Computed values

Compound & System & Functional & Remark & Hill bulk modulus [GPa] & Hill shear modulus [GPa] \\
\hline
Pca2₁ ZrO2 with 18.8% Ho on cation sites, compensated by vacancies on 4.69% of O sites & stress-free, one quasi-random Zr26Ho6O61 cell & r2SCAN meta-GGA & not checked against measurements; the polar phase is strongly distorted; a more distorted form of the stress-free polar phase is lower & 190 & 80 \\
polar orthorhombic (Pca21) HfO2 with Ho on 18.8% of the cation sites and compensating vacancies on 4.69% of the O sites & stress-free, one quasi-random Hf26Ho6O61 cell & HSE06 hybrid DFT & not checked against measurements; the polar phase is strongly distorted & 203 & 90 \\